Calculated properties

compound; symmetry; system; functional; specific surface energy [J/m2]
Ga4InSb5 (11-20); R3m; thickness t = 4.4 Å; PET-OMAD-S+D3(BJ) (machine-learned potential); 0.66